Calculated properties

## K3RbPbP2 in R3m
rSCAN results
density of states within about 0.2 eV of the Fermi level: 1.029 states/eV per atom

## Mg2Sc2Cu in I4/mmm
sX-LDA results
calculated band gap: 0.00 eV

## AuPTe in Cm
WC results
calculated band gap: 0.00 eV

## LaAu2AlO4 in C2/m
hybrid DFT (HSE06) results
formation energy: -1.96 eV per atom